## Zn-on-Hf substitutional defect near the amorphous HfO2/amorphous InGa3Zn2O8 heterointerface, z = 0.1 Å into a-InGa3Zn2O8 (z = 0 at interface 1), bonding neighbors: 6 O
HISS results
remark: one site in one model; shallow levels aren't counted; includes a wider rearrangement of the stack; its depth differs with its charge
stable charge with the Fermi level at the VBM of amorphous InGa3Zn2O8: 2 e
stable charge with the Fermi level at the CBM of amorphous InGa3Zn2O8: -2 e

## oxygen-vacancy–sulfur complex near the interface of an amorphous Al2O3 film on amorphous InGa3Zn2O8, distance from interface 1 into the amorphous Al2O3: 0.7 Å
hybrid DFT (HSE06) results
remark: one site in one model; shallow levels aren't counted; the passivant doesn't stay bonded at the defect; the defect moves or rebonds away from this site; includes a wider rearrangement of the stack; a more oxidized form may be more stable; its depth differs with its charge
stable charge with the Fermi level at the VBM of amorphous InGa3Zn2O8: 6 e